First-principles data

Q: What does r²SCAN+rVV10 give for a vacuum-separated ZrO2 (-111) slab containing 2 cation layers and constructed from the monoclinic structure (space group P21/c) (with 4 × (O replaced by 2 F) on each face per 44 Å² cell) (remark: not checked against measurements; it may have no barrier to the lower form; only metastable)?
A: The surface stress f along the 6.76 Å cell axis (f > 0 for tension) is -0.56 N/m, the surface stress perpendicular to the 6.76 Å cell edge (tensile positive) is -3.17 N/m and the absolute in-plane shear surface stress parallel to the 6.76 Å cell edge is 0.66 N/m.